According to r²SCAN+rVV10, C₁₀H₁₁ClN₂O₂S in P-1 has a first-neighbor distance r(C–Cl) of 1.74 Å.
According to DFT-r2SCAN, Co₂TaGa in P6₃/mmc has a nearest-neighbour spacing d(Co–Co) of 2.34 Å, a first-neighbor distance r(Co–Ga) of 2.45 Å and a first-neighbor distance r(Co–Ta) of 2.61 Å.